Calculated properties

vdW-DF-C09 run on PdIrCs2O6 (space group P-3m1), neutral H at an interstitial site, relative to the pure elements, supercell of 30 atoms (remark: not the ground state; doubtful: it includes the strain energy of another functional's geometry) finished: energy of formation = -1.0 eV
r²SCAN run on AlIn7P4As4 (space group Pm), As-site Si (site 3 of 4), 25% Si doping finished: a = 7.287 angstrom, lattice parameter b = 4.164 angstrom, c-axis lattice parameter = 14.03 angstrom, mean distance between the dopant and its 4 nearest neighbours = 2.589 angstrom, volume change per atom = -0.462 %
BEEF-vdW run on Nb4TiC4 (space group I4/m), neutral Ti vacancy, relative to the pure elements, supercell of 36 atoms (remark: doubtful: it includes the strain energy of another functional's geometry) finished: energy of formation = 3.7 eV
HSE run on AuAg3Se2 (space group R32), Ag-site Pb, 1/12 substitution (remark: doubtful: it includes the strain energy of another functional's geometry) finished: substitutional energy = 0.7 eV
HSE run on HfTaAg (space group P4/nmm) finished: theoretical VBM–CBM gap = 0.0 eV
HSE run on Bi3ScO6 (space group P2_1/c) finished: theoretical widest gap in the density of states around EF = 3.367 eV, theoretical E_gap (HOMO-LUMO) = 3.367 eV
LDA run on Ge6SSe3Te2 (space group P1), neutral Ge antisite on the Se site (site 1 of 3), relative to the pure elements, supercell of 36 atoms (remark: doubtful: it includes the strain energy of another functional's geometry) finished: energy of formation = 1.6 eV
r²SCAN run on In3MgZn2Nb6 (space group I4mm) finished: volume = 18 Å3/atom
LDA run on Cr3N2 (space group R-3c), (0001)-oriented surface, 7.1 Å thick film (remark: doubtful: it includes the strain energy of another functional's geometry) finished: specific surface energy = 2.6 J/m2
r²SCAN run on PdTaTiHf (space group P4mm), (110)-oriented surface, 9.1 Å thick film finished: electronic density of states near the Fermi level (within about 0.2 eV) = 1.011 states/eV per atom
HSE12 run on MgSc6Cu5 (space group Cmmm), neutral Sc-on-Cu antisite (site 3 of 3), 36-atom cell finished: electronic density of states near the Fermi level (within about 0.4 eV) = 0.524 states/eV per atom
HSE run on Al4Cr, film, in (101) orientation,, ~12 Å slab cut parallel to {215} of the tetragonal parent structure, with Au occupying the outermost Al sites (remark: doubtful) finished: work function φ = 4.5 eV